Computed values

formula, system, theory, remark, result
α-cristobalite SiO2(101) with 4.9 single silanols per nm², "band of the Si-O stretch of O bonded to Hf and Si (mixed with the symmetric N-C stretch of CH3 bonded to N; the lower in wavenumber of 2 such; one mode per cell) at the reacting site after the step Hf-O-H* + SiH(NMe2)3 → Hf-O-SiH(NMe2)2* + HNMe2 (earlier: HfCl4 binds at O-H and loses Cl as HCl, then H2O replaces the grafted group's Cl with OH, releasing HCl (three times)), 1.6 nm² cell", PBEsol, such values missed their lab check in r2SCAN+rVV10; the product may have lower forms, wave number (harmonic) 914 cm⁻¹
"t-HfO2 (112) slab in vacuum (P42/nmc, 8 cation layers)", "orientation given for a 3.6 × 3.6 × 5.2 Å bulk cell, each surface carrying 3 adsorbed NH3 per 36 Å²", one-shot HSE06 on r2SCAN+rVV10 orbitals and geometries, "not checked against measurements; the film left that phase as it relaxed, and what it became depends on the search; the bare film is only metastable", total-energy change on adsorption per NH3 added to the pristine slab (negative if stabilizing) -1.251 eV